We ran r2SCAN+rVV10 on PuCu2Rb2Te4 [C2/m] and found that its formation enthalpy is -0.9 eV/atom.
When CaIr(BO3)2 [R-3] is calculated with DFT (r2SCAN), the average Bader volume of Ca is 11.7 Å^3, the average Bader volume of Ir is 12.1 Å^3, the average Bader volume of B is 1.6 Å^3 and the average Bader volume of O is 13.2 Å^3.
We ran DFT (r2SCAN) on IrRuLa2P2O2 [P-4m2] and found that its small-sphere absorption in water over the 400–700 nm range is 12 μm²/μm³ and its small-sphere absorption in water over the 700–1350 nm range is 2.7 μm²/μm³.
We ran DFT (r2SCAN) on Ca3MnNi8 [R3m] and found that its elastic constant C11 is 179 GPa, its elastic constant C12 is 81.6 GPa, its elastic constant C13 is 75.4 GPa, its elastic constant C33 is 187 GPa, its elastic constant C44 is 43.3 GPa and its elastic constant C14 is -6.9 GPa.